First-principles data

DFT-r2SCAN run on CsAgF4 (caesium tetrafluoroargentate(III)) in #36 finished: calculated lowest direct bandgap = 2.38 eV, calculated Eg (with SOC) = 2.32 eV